Calculated properties

compound, space group, system, method, remark, isotropic ²⁹Si hyperfine coupling a [MHz], axial ²⁹Si hyperfine coupling b (A∥ = a + 2b) [MHz]
4H-SiC, "P6₃mc, hexagonal", "B_Si–Fᵢ center, 4H polytype, charge -1, spin 1/2, on the quasi-cubic site of Si, about C1 symmetry, nucleus: Si with 4 C at 1.80 to 1.91 Å, 1.8 Å from the atom with the most spin", r2SCAN on HSE06 geometries, this charge is never the stable one; the isotropic part lacks core polarization, -9.42, -2.79